Compound & Case & Method & Remark & Apparent barrier (transition state vs. separated reactants) [eV] \\
\hline
amorphous SiO2 with 4.1 OH per nm² & reaction Ru(dmbd)(CO)3 → Ru(dmbd)(CO)2* + CO (Ru(dmbd)(CO)3 = tricarbonyl(2,3-dimethylbutadiene)ruthenium) at a full inhibitor layer of trimethoxy(propyl)silane (bound by Si(nPr)(OMe)3 + H* → SiC5H13O2* + CH4O; 2.8 per nm²), less one molecule per cell,, 1.45 nm² cell & r2SCAN+rVV10 & not checked against measurements; from a constrained structure, not a true saddle; one patch of a glass that a learned potential made; the products lie above the transition state; the slab has a lower form & 1.26 \\